compound  symmetry  case  functional  remark  result
amorphous oxide of In and Zn in the atomic ratio 1:1  -  Zn atom (bonded to 4 O; 3.70 Å from the defect) at interstitial H (charge -1; as a hydroxyl; nearest metals Zn at 2.6 Å, Zn at 2.6 Å, In at 2.7 Å, In at 2.7 Å and Zn at 3.0 Å)  LAK on r2SCAN geometries  such values missed their lab check; a learned potential made the glass; it may ionize in a larger cell; metals trap two of the electrons, and in HSE06 such forms are almost never as stable as charge +1; includes a lasting rearrangement of the glass  quadrupole coupling C_Q of ⁶⁷Zn 27.6 MHz
vanadium trialuminide  I4/mmm  D0₂₂, ideal tension in [001], relaxed transverse and shear stresses  r2SCAN  run without spin, though a magnetic state lies lower at the highest stress  transverse strain (along [100], at 15% tensile strain) -1.1 %
monoclinic hafnium(IV) oxide  P21/c  magnesium dopant on a hafnium site paired with a sulfur dopant on an oxygen site, charge +1, spin 1/2, on the O site with 3 Hf at a mean 2.08 Å, about C1 symmetry, nucleus: Mg with 6 O at 2.00 to 2.47 Å and 1 S at 2.43 Å, part of the defect, 2.43 Å from the atom with the most spin  PBEsol on HSE06 geometries  this charge is never the stable one; the isotropic part lacks core polarization  isotropic ²⁵Mg hyperfine coupling a 1.00 MHz; axial ²⁵Mg hyperfine coupling b (A∥ = a + 2b) -0.16 MHz
amorphous In-Ga-Zn oxide (In:Ga:Zn = 2:1:3)  -  O atom (bonded to 2 In, 1 Ga and 1 Zn; 3.07 Å from the defect) at an O vacancy holding one H (charge +1; as H on metal; the missing O was bonded to 2 In and 2 Zn; nearest metals Zn at 2.0 Å, In at 2.3 Å, In at 2.3 Å, Zn at 3.0 Å and Zn at 3.1 Å)  LAK on r2SCAN geometries  such values missed their lab check; a learned potential made the glass  quadrupole coupling C_Q of ¹⁷O -2.72 MHz
(CH3)2NNH2* → CH3N(CH2)NH2* + H* on Ru(0001) with 3.1 Me-amd per nm²  -  1.59 nm² cell, Me-amd: N,N'-dimethylacetamidinate  harmonic transition-state theory on r2SCAN+rVV10//rev-vdW-DF2  the same calculation in rev-vdW-DF2 missed its lab check on clean surfaces' barriers; any barrier to entering the layer is left out; may be too fast, as any rise to the separated fragments isn't counted  log10 of the reaction probability per collision from the gas (300 °C, if the layer doesn't block it) -3.8
rutile (titanium(IV) oxide)  -  technetium dopant on a titanium site, charge +1, spin 1, about C2 symmetry, nucleus: Ti with 6 O at 1.91 to 2.07 Å, 3.63 Å from the atom with the most spin, mean of 2 alike  HSE06  not checked against measurements  quadrupole coupling eQVzz/h of ⁴⁷Ti -22.9 MHz; field-gradient asymmetry η 0.68
gas-phase oxygen transfer MoCp(CO)(NO) + N2O → MoOCp(CO)(NO) + N2  -  -  r2SCAN-D4//ωB97X-D3(BJ) (ωB97X-V for some structures)  the same calculation in ωB97M-V missed its lab check on activation energies; a far lower saddle may exist  activation enthalpy at 298 K (from separated reactants, singlet path) -28.7 kJ/mol
polar orthorhombic (Pca21) ZrO2 with Nd on 6.25% of the cation sites and compensating vacancies on 1.56% of the O sites  -  (001) film at 0% biaxial strain, one quasi-random Zr30Nd2O63 cell, lowest unconstrained path found for polarization reversal in 32 formula units  LDA  not checked against measurements  switching barrier 24.0 meV per formula unit